DFT results

Calculations on a Ga atom (neighbours O at 1.81, 1.84 and 1.95 Å; nearest metal Zn at 2.95 Å; 1.67 Å from the defect) with the most spin in its sphere at an O vacancy (charge +1; the missing O was bonded to 1 In, 2 Ga and 1 Zn; nearest metals Ga at 1.7 Å, Zn at 2.0 Å, Ga at 2.3 Å, In at 2.4 Å and Ga at 3.5 Å) in amorphous In-Ga-Zn-O (In:Ga:Zn = 1:4:1) with r²SCAN (remark: not checked against measurements; a learned potential made the glass; this method's Ga and In couplings were 30 to 70% too small in two measured radicals; the isotropic part lacks core polarization; this form is never the stable one in HSE06) yield a ⁶⁹Ga isotropic hyperfine coupling constant of 1732 MHz, a smallest-magnitude principal component of the ⁶⁹Ga HFC tensor of 1660 MHz, an intermediate-magnitude principal component of the gallium-69 hyperfine interaction of 1661 MHz and a principal value of A(⁶⁹Ga) with the largest magnitude of 1874 MHz. With HSE06 on r²SCAN geometries, we obtain for the metal with the most spin at an O vacancy holding one H (charge 0; with one electron trapped on metals) in amorphous ternary oxide containing gallium and zinc in a mole ratio of 5 to 1 (remark: not checked against measurements; a learned potential made the glass; this method's Ga and In couplings were 30 to 70% too small in two measured radicals; the isotropic part lacks core polarization; such forms are almost never the stable ones; some sites may ionize in a larger cell; some sites aren't minima in HSE06) an isotropic ⁶⁹Ga hyperfine coupling (mean over 21 sites where that is Ga) of 2290 MHz, an isotropic ⁶⁹Ga hyperfine coupling (lowest of 21 sites where that is Ga) of 972 MHz, an isotropic ⁶⁹Ga hyperfine coupling (highest of 21 sites where that is Ga) of 4889 MHz, a scatter (1σ) of the isotropic ⁶⁹Ga hyperfine coupling (over 21 sites where that is Ga) of 1184 MHz, an isotropic ⁶⁹Ga hyperfine coupling (mean over the 13 sites where it's bonded to 3 O) of 2248 MHz and an isotropic ⁶⁹Ga hyperfine coupling (mean over the 4 sites where it's bonded to 3 O and 1 H) of 2234 MHz. With r²SCAN, we obtain for a Ga atom (neighbours O at 1.82, 1.92 and 1.92 Å; nearest metal Zn at 3.06 Å; 1.77 Å from the defect) with the most spin in its sphere at an O vacancy (charge +1; the missing O was bonded to 2 Ga and 1 Zn; nearest metals Ga at 1.8 Å, Zn at 2.2 Å, Ga at 2.9 Å, Zn at 2.9 Å and Ga at 3.2 Å) in amorphous Ga-Zn oxide (Ga:Zn = 1:1) (remark: not checked against measurements; a learned potential made the glass; this method's Ga and In couplings were 30 to 70% too small in two measured radicals; the isotropic part lacks core polarization; this form is never the stable one in HSE06) a ⁶⁹Ga isotropic hyperfine coupling constant of 2683 MHz, a smallest-magnitude principal component of the ⁶⁹Ga HFC tensor of 2606 MHz, an intermediate-magnitude principal component of the gallium-69 hyperfine interaction of 2607 MHz and a principal value of A(⁶⁹Ga) with the largest magnitude of 2835 MHz. Calculations on a Ga atom (neighbours O at 1.85, 1.86, 1.89 and 2.07 Å; H at 1.84 Å; nearest metal Zn at 2.94 Å; 1.84 Å from the defect) at an O vacancy holding one H (charge 0; as H on metal; the missing O was bonded to 1 In and 2 Ga; nearest metals In at 1.8 Å, Ga at 1.9 Å, Ga at 2.4 Å, Zn at 2.8 Å and In at 3.0 Å) in amorphous In-Ga-Zn oxide (In:Ga:Zn = 2:3:1) with LAK on r²SCAN geometries (remark: not checked against measurements; a learned potential made the glass; the isotropic part lacks core polarization; this form is never the stable one in HSE06) yield a ⁶⁹Ga isotropic hyperfine coupling constant of 168 MHz, a smallest-magnitude principal component of the ⁶⁹Ga HFC tensor of 148 MHz, an intermediate-magnitude principal component of the gallium-69 hyperfine interaction of 153 MHz and a principal value of A(⁶⁹Ga) with the largest magnitude of 202 MHz. Calculations on the metal with the most spin at an O vacancy (charge +1) in amorphous In-Ga-Zn oxide (In:Ga:Zn = 1:2:1) with LAK on r²SCAN geometries (remark: not checked against measurements; a learned potential made the glass; the isotropic part lacks core polarization; such forms are almost never the stable ones; some sites aren't minima in HSE06) yield an isotropic ⁶⁹Ga hyperfine coupling (mean over 24 sites where that is Ga) of 2119 MHz, an isotropic ⁶⁹Ga hyperfine coupling (lowest of 24 sites where that is Ga) of 739 MHz, an isotropic ⁶⁹Ga hyperfine coupling (highest of 24 sites where that is Ga) of 3916 MHz and a scatter (1σ) of the isotropic ⁶⁹Ga hyperfine coupling (over 24 sites where that is Ga) of 1012 MHz. Calculations on a Ga atom (neighbours O at 1.83, 1.84 and 1.86 Å; nearest metal In at 3.04 Å; 1.63 Å from the defect) with the most spin in its sphere at an O vacancy (charge +1; the missing O was bonded to 2 Ga and 1 Zn; nearest metals Ga at 1.6 Å, Ga at 1.9 Å, Zn at 2.1 Å, Zn at 3.0 Å and In at 3.2 Å) in amorphous In-Ga-Zn-O (In:Ga:Zn = 2:1:2) with r²SCAN (remark: not checked against measurements; a learned potential made the glass; this method's Ga and In couplings were 30 to 70% too small in two measured radicals; the isotropic part lacks core polarization; this form is never the stable one in HSE06) yield a ⁶⁹Ga isotropic hyperfine coupling constant of 960 MHz, a smallest-magnitude principal component of the ⁶⁹Ga HFC tensor of 905 MHz, an intermediate-magnitude principal component of the gallium-69 hyperfine interaction of 909 MHz and a principal value of A(⁶⁹Ga) with the largest magnitude of 1065 MHz. Calculations on a Ga atom (neighbours O at 1.87, 1.90, 1.96, 1.96 and 2.02 Å; nearest metal In at 2.95 Å; 4.26 Å from the defect) at interstitial H (charge 0; as H on metal; nearest metals Zn at 1.8 Å, Ga at 2.7 Å, Zn at 2.8 Å, Ga at 3.1 Å and Ga at 3.2 Å) in amorphous InGaZnO4 quenched at 3 K/ps with LAK on r²SCAN geometries (remark: a learned potential made the glass; the isotropic part lacks core polarization; this form is never the stable one in HSE06) yield a ⁶⁹Ga isotropic hyperfine coupling constant of 4.9 MHz, a smallest-magnitude principal component of the ⁶⁹Ga HFC tensor of 2.4 MHz, an intermediate-magnitude principal component of the gallium-69 hyperfine interaction of 2.5 MHz and a principal value of A(⁶⁹Ga) with the largest magnitude of 9.9 MHz. Calculations on a Ga atom (neighbours O at 1.86, 1.87, 1.88 and 1.92 Å; nearest metal Ga at 2.87 Å; 2.36 Å from the defect) at an O vacancy holding two H (charge +1; as one H on metal and a hydroxyl; the missing O was bonded to 3 Ga; nearest metals Ga at 2.0 Å, Ga at 2.2 Å, Ga at 2.6 Å, Ga at 2.7 Å and Ga at 2.9 Å) in amorphous form of Ga2O3 with LAK on r²SCAN geometries (remark: not checked against measurements; a learned potential made the glass; the isotropic part lacks core polarization; this form is never the stable one in HSE06) yield a ⁶⁹Ga isotropic hyperfine coupling constant of 180 MHz, a smallest-magnitude principal component of the ⁶⁹Ga HFC tensor of 168 MHz, an intermediate-magnitude principal component of the gallium-69 hyperfine interaction of 172 MHz and a principal value of A(⁶⁹Ga) with the largest magnitude of 201 MHz.